Formula; Space group; Method; Result
Ga₄CoEu; Cmcm; PBE+U; magnetic moment 1.18 Bohr magnetons per atom
WMo3N4; P2/m; DFT (PBE); mean atomic volume 10.1 Å³/atom
NbBiK₂O₆; Fm3̄m; HSE06@PBE; computed bandgap energy 1.80 eV
ZrMg₄SiO₈; C2/m; SevenNet-l3i5 (machine-learned potential); mean atomic volume 11.1 Å³/atom